Simulation summary

DFT-r2SCAN run on In5GaN2As4 (space group Cm, monoclinic), under biaxial strain of -3% in the (010) plane, other dimensions fixed finished: E(ε) − E(0) = 23.16 meV per atom, average in-plane normal stress (+ tensile, − compressive) = -5.646 GPa
SCAN run on C5H6N2O5 (space group P-1, triclinic), pressurized to 6 GPa finished: calculated VBM–CBM gap = 2.59 eV
r2SCAN+rVV10 run on A15 V3Sn finished: near-Fermi-level density of states (DOS, window half-width ≈ 0.2 eV) = 1.423 states/eV per atom
HSE06@PBE run on Ba2SrHf3O9 (space group P4/mmm, tetragonal), pressurized to 4.5 GPa finished: calculated minimum vertical band gap = 5.667 eV
rVV10 run on InSe (space group P6_3/mmc, hexagonal), initialized in the wurtzite phase finished: elastic constant C44 = 16.15 GPa, energy per atom referenced to the P63/mmc structure = 139.9 meV per atom
DFT-PBEsol run on CuTi2Sb3 (space group P-4m2, tetragonal), shear strain of +5.4% between the [100] and [001] directions finished: near-Fermi-level density of states (DOS, window half-width ≈ 0.2 eV) = 0.759 states/eV per atom, E(ε) − E(0) = 8.796 meV per atom, shear stress σ_s = 2.693 GPa
HSE12s run on MgAg6Al (space group P4/mmm) finished: calculated VBM–CBM gap = 0.00 eV
r2SCAN+rVV10 run on NiCl2 (space group P2_1/c, monoclinic) finished: average distance from the Ni site to its 4 nearest neighbors = 2.188 angstrom
PBEsol+DMFT run on Mn2Fe3Ni2 (space group I4mm, tetragonal) finished: highest long-lived on-site d-electron moment in the paramagnetic (PM) phase = 1.592 Bohr magnetons, largest instantaneous d-shell magnetic moment = 2.296 Bohr magnetons, quasi-particle mass in units of the bare band mass = 2.394
DFT-HSE06 run on HfSiO4 (space group Cmmm, orthorhombic) finished: calculated VBM–CBM gap = 3.57 eV; vs experiment: HfSiO4 (amorphous): band gap = 6.0 eV
DFT-r2SCAN run on Lu3Rh2Pt (space group P4/mmm, tetragonal) (remark: doubtful) finished: near-Fermi-level density of states (DOS, window half-width ≈ 0.2 eV) = 0.388 states/eV per atom
rev-vdW-DF2 run on CdAl2SnO6 (space group P-3m1, trigonal), (0001)-plane biaxial strain: +2% finished: calculated VBM–CBM gap = 0.00 eV
PET-OMat-S (machine-learned potential) run on Mg2NiCu3 (space group R-3m, rhombohedral) finished: formation enthalpy = -0.17 eV per atom
DFT-HSE06 run on ScBi3Fe2O9 (space group C2/m, monoclinic) finished: maximum site-projected spin moment = 4.098 Bohr magnetons
PBEsol+SOC run on Mn5Fe3 (space group Cmmm, orthorhombic) finished: net magnetization = 0.00 Bohr magnetons per atom
DFT-r2SCAN run on KMg3CdP3 (space group Pmm2, orthorhombic) finished: electron effective mass = 0.41 m_e